DFT results

Crystal; Space group; Case; Functional; Remark; Result
Fe; Im-3m; tensile loading in the [111] direction, uniaxial stress state; PBEsol; past the first instability in PBEsol; "magnetic moment (per 1-atom cell, at 25% tensile strain) 2.32 μB; magnetic moment (per 1-atom cell, at 27.5% tensile strain) 2.34 μB; magnetic moment (per 1-atom cell, at 30% tensile strain) 2.35 μB; magnetic moment (per 1-atom cell, at 32.5% tensile strain) 2.37 μB; magnetic moment (per 1-atom cell, at 35% tensile strain) 2.39 μB"
amorphous phase of In-Ga-Zn-O with 1:1:2 cation stoichiometry; -; "O atom (neighbours Zn at 1.94 Å (which has 4 O), Ga at 1.98 Å (4 O), In at 2.24 Å (5 O), In at 2.32 Å (6 O); 2.32 Å from the defect) at an O vacancy (charge +2; the missing O was bonded to 2 Ga and 1 Zn; nearest metals Ga at 2.1 Å, Zn at 2.4 Å, Zn at 3.1 Å, Ga at 3.2 Å and Zn at 3.5 Å)"; r²SCAN with half a core hole; "such values missed their lab check; a learned potential made the glass"; "shift of the onset of the O K-edge absorption (relative to the same atom without the defect) 0.35 eV; shift of the centroid of the O K-edge absorption (relative to the same atom without the defect) -0.21 eV"